Computed values

Zr4Al3 in P6/mmm, Zr on Al's site by DFT (r2SCAN) → relaxation volume in a 189-site supercell 10.5 Å3, nearest defect atom–Al distance 2.78 angstrom
Ru (ruthenium metal), substitutional iridium atom by DFT-PBEsol (remark: this method missed its lab check) → defect relaxation volume 0.7 Å3, formation energy sensitivity to equibiaxial tensile strain in the (001) plane, ∂E<sub>form</sub>/∂ε -18 meV/%, strain derivative of the defect formation energy under uniaxial tension along [100] -6 meV/%
Al (aluminum) in No. 225, substitutional zinc atom by DFT (r2SCAN) → relaxation volume in a 216-site supercell -1.2 Å3, nearest defect atom–Al distance 2.82 angstrom
β-gallia in No. 12, palladium substitutional on gallium, in its lowest form at each charge by DFT (r2SCAN) (remark: not checked against measurements) → defect relaxation volume for q = 0 4.7 Å3
AlCTi<sub>2</sub> in No. 194, boron hopping between interstitial positions, at the highest saddle for diffusion in three dimensions, B next to 1 C and 2 Ti by DFT (r2SCAN) (remark: rough, from a coarse k-mesh) → defect relaxation volume 5.4 Å3
Si (silicon) in No. 227, substitutional Zr on the Si site at the (111) extrinsic stacking fault, charge 0 by r2SCAN (VASP) → ΔV<sub>rel</sub> at a site remote from the fault plane 6.6 Å3
corundum (aluminium oxide), nitrogen interstitial, in the lowest form on its migration path by DFT-PBEsol (remark: not checked against measurements) → defect relaxation volume in charge state -3 at E<sub>F</sub> = E<sub>VBM</sub> 15.9 Å3, trace of the relaxation volume tensor for q = -3, E<sub>F</sub> at the CBM -8.7 Å3
zinc-blende GeSi, silver interstitial, an ordered alloy, in the lowest form on its migration path by DFT-PBEsol (remark: not checked against measurements) → defect relaxation volume in charge state +1 at E<sub>F</sub> = E<sub>VBM</sub> 16.1 Å3, trace of the relaxation volume tensor for q = +1, E<sub>F</sub> at the CBM 13.0 Å3